DFT results

formula  symmetry  case  functional  remark  result
B2 Ba2 Co1 O6  No. 166  +2.4% biaxial strain in the (0001) plane  mBEEF  -  spin polarization near the Fermi level -100 %; maximum local spin moment 2.664 μB
Bi1 F1 S1  No. 62  -  HSE06+D3(BJ)  doubtful: it includes the strain energy of another functional's geometry  E$_{form}$ -1.38 eV atom⁻¹
Ag1 Cr1 Hf2  No. 123  -  MACE-MPA-0 (machine-learned potential)  -  frequency of the lowest Γ-point optical mode (negative values denote imaginary frequencies) 61.22 cm⁻¹
Ge2 Mo1  No. 180  -0.75% biaxial strain in the (0001) plane  r²SCAN  -  energy relative to the unstrained structure 1.681 meV/atom; half-trace of the in-plane stress tensor (compression negative) -2.445 GPa
Nb2Mo5  R-3m  -  PET-OMat-S (machine-learned potential)  -  frequency of the lowest Γ-point optical mode (negative values denote imaginary frequencies) 166.1 cm⁻¹
Mg4 S1 Se4 Zn1  No. 1  -  HSE  -  electron effective mass m* 0.20 mₑ
Nb1 S1 Se2 Te3 Zr2  No. 8  -  r2SCAN+D3(BJ)  -  ρ 5.883 g/cm^3; mean NN distance 2.673 Å; a-axis lattice constant 14.39 Å; cell parameter along the b axis 3.747 Å; β angle of the conventional unit cell 109.8 °; mean distance between the zirconium site and the 6 closest atoms 2.790 Å
cubic Laves phase TaCo$_{2}$  -  -  MACE-MPA-0 (machine-learned potential)  -  E$_{form}$ -0.22 eV atom⁻¹
C$_{6}$HCl$_{2}$N$_{3}$O$_{6}$  No. 5  -  r2SCAN+D3(BJ)  doubtful  hole effective mass (harmonic mean over directions) 6.694 mₑ
Hf1 Ni1 Si4 Zr2  No. 6  -0.75% biaxial strain in the (010) plane  r²SCAN  -  maximum first-shell Si–neighbour separation r$_{max}$ 3.231 Å; strain perpendicular to the (010) plane 0.676 %
Cu1 Ga1 O6 Si2  No. 146  -1% biaxial strain in the (0001) plane  BLYP  -  theoretical E$_{gap}$ 0.00 eV
Cr1 Ir1 Lu2 O8  No. 65  -  PET-OMat-S (machine-learned potential)  -  frequency of the lowest Γ-point optical mode (negative values denote imaginary frequencies) 46.19 cm⁻¹
C$_{11}$H$_{15}$CuCl$_{2}$N$_{2}$O$_{2}$  No. 1  -  r2SCAN+D3(BJ)  doubtful: the result may have an error that comes from the set-up or the analysis  electron effective mass m* 7.78 mₑ
Li5 O1 P1  No. 123  -  HSE  -  theoretical minimum vertical band gap 2.155 eV; hole effective mass (harmonic mean over directions) 0.372 mₑ
Co4RhNiAl6  Imm2  +1% uniaxial strain along [001], other dimensions held  r²SCAN  doubtful  energy relative to the unstrained structure 1.247 meV/atom; uniaxial tensile stress (negative in compression) 3.388 GPa
Mo5 Ta2 Ti1  No. 139  +0.8% uniaxial strain along [110]  GGA-PBEsol  -  density of electronic states g(E) within roughly 0.2 eV on either side of the Fermi level 0.746 states/eV per atom; energy relative to the unstrained structure 0.483 meV/atom; uniaxial tensile stress (negative in compression) 1.514 GPa